DFT results

When V_O + H near the interface of a-HfO2 on a-Al2O3 (0.9 Å into the amorphous HfO2 from interface 1) is calculated with HSE06 (remark: one site in one model; its depth differs with its charge), the net spin moment of the cell at charge -1 is 0.00 μ_B, the distance from the H atom to its nearest bonded neighbor, Hf, in the -1 charge state is 1.932 angstrom and the IAO charge of the H atom, charge state -1 is -0.25 e.
We ran PBEsol ΔSCF on r2SCAN+rVV10 geometries on a surface Zn atom (bonded to 3 O, and to O of the adsorbate; 1.2 Å below the adsorbate-free surface's top heavy atom) beside reacted iPrOH (split into C3H7O (on Zn) and H (on O)) on hydroxylated wurtzite ZnO(0001), with 5.6 bridging OH per nm² (coverage 0.92 per nm²) (remark: the slab has an unscreened polarization field; the slab's own field lowers the top's lines by roughly 0.2 eV against the substrate's; its calibration, in a metal, may not carry over; other products may be lower) and found that its Zn 2p3/2 binding energy (referenced to the vacuum level of the adsorbate-free surface, calibrated to one measured line) is 1024.19 eV.
When an F atom (in CF; bonded to C) of reacted CF2 (split into CF (on O and Zr) and F (on Zr)) on ZrO2(-111) (monoclinic, clean surface) (coverage 0.75 per nm²) is calculated with PBEsol ΔSCF on r2SCAN+rVV10 geometries (remark: not checked against measurements; other products may be lower), the F 1s core-level shift (CLS) from the line of F bound to C in gas-phase CF2 is -3.53 eV.
We ran HSE06 on Mo at the Sb position (MoSb) in orthorhombic Sb2S3 (on the 4c site with 5 S neighbours at a mean 2.70 Å) (remark: a charge may not be stable) and found that its emission FWHM at 300 K for electron capture in charge state +1 is 0.32 eV.
When an O vacancy with 2 Al in place of 2 Hf beside it (charge +2; 1.2 Å into the monoclinic HfO2 from the interface; nearest its centre are O at 2.2 Å, O at 2.2 Å and O at 2.3 Å) in a stack of m-HfO2(001)/a-SiO2 heterostructure is calculated with PBEsol on HSE06 geometries (remark: atoms' shifts narrowly missed their lab check; one small model of the interface; atoms move off their sites), the defect-induced Hf 4f BE shift in the initial-state approximation (one atom, 4.2 Å from the defect center) is 0.38 eV.
We ran RPBE//rev-vdW-DF2 on the reaction N2H4* → NH2NH* + H* on Mo(321) precovered with 1.2 C6H6 per nm² (1.67 nm² cell) (remark: not checked against measurements) and found that its energy change of the surface reaction, each species adsorbed on its own is -1.14 eV.
When a single Co adatom at a square-microfacet (A-type) step on the Rh(111) surface is calculated with PBEsol, the shortest distance to an Rh atom at the bottom of the step is 2.39 angstrom, the Bader charge at the step's foot is 0.32 e and the absolute Hirshfeld spin magnetic moment at the base of the step is 2.06 μ_B.
When the aqueous cleavage of the Ge-O bond of Ge(OH)3-OH by F⁻ (3 further explicit waters, etchant at 1 mol/L, associative path) is calculated with LC-ωPBE-D3(BJ)/SMD//B3LYP-D4 (remark: this method missed its lab check), the free energy of the adduct intermediate relative to the isolated reactants at 25 °C is 19.9 kJ/mol, the free energy at 25 °C of the transition state TS2 for Ge–O cleavage with 2-fold H transfer relative to the reactants at infinite separation is 78.4 kJ/mol and the ΔGPC relative to isolated reactants (T = 25 °C) is 51.7 kJ/mol.
When Ni(CO)4(ads) → Ni(CO)3(ads) + CO(ads) on NiSi2(111) (Si termination, Ni precoverage 15.6 nm⁻²) (1.15 nm² cell) is calculated with r2SCAN+rVV10//rev-vdW-DF2 (remark: the same calculation in rev-vdW-DF2 missed its lab check on clean surfaces' barriers; the saddle is mainly another motion than the bond's breaking), the reverse barrier referenced to the products adsorbed separately is 2.99 eV and the energy of the activated complex relative to the reactant in the gas phase is -1.42 eV.
When the reaction TiCl4 → TiCl3* + Cl* (dissociative adsorption) on bare Al(111) (1.10 nm² cell) is calculated with transition-state theory on rev-vdW-DF2//r2SCAN+rVV10 (remark: r2SCAN+rVV10 missed its lab check on barriers; a structure isn't fully relaxed), the log10 k_ads→TS (k in s⁻¹) at 100 °C is 10.4, the log10 k_ads→TS (k in s⁻¹) at 200 °C is 10.9, the log10 k_ads→TS (k in s⁻¹) at 300 °C is 11.2 and the log10 k_ads→TS (k in s⁻¹) at 400 °C is 11.5.
When a Ga atom (bonded to 4 O at 1.80 to 1.89 Å) in amorphous In-Ga oxide (In:Ga = 1:5) (defect-free, quenched sample 8) is calculated with r2SCAN with semicore states (remark: such values missed their lab check; a learned potential made the glass), the C_Q (e²qQ/h) of ⁷¹Ga is -21.5 MHz.
We ran RPBE//rev-vdW-DF2 on the reaction Hf(HN(CH3)2)CpN* → HfCpN* + HN(CH3)2* on Hf/N-terminated HfN(100) and found that its activation barrier relative to the adsorbed reactant is 0.64 eV.